First-principles data

vacuum-separated HfO2 (101) slab containing 8 cation planes and constructed from the non-centrosymmetric orthorhombic structure (space group Pca2_1), polar axis c, with 1 × (O replaced by N on the positive face and O replaced by F on the negative face) per 36 Å² cell
functional: LDA on r²SCAN+rVV10 geometries
remark: not checked against measurements; the bare film is only metastable
energy change from the bare film (per pair of charges put on the faces, taking up HF and NH3 and giving off H2O, negative if favorable): -0.334 eV

free-standing Hf0.5Zr0.5O2 slab (parent phase: non-polar orthorhombic Pbcn, orientation: (010), cation layers: 6), indexed on a 4.9 × 5.7 × 5.2 Å cell, Hf and Zr in alternate planes, with 1 H2O taken up on each face per 26 Å² cell
functional: r²SCAN+rVV10
remark: this method missed its lab check; the bare film is only metastable; it may have no barrier to the lower form; only metastable
average adsorption energy E_ads per H2O molecule, referenced to the clean slab (negative if favourable): -1.464 eV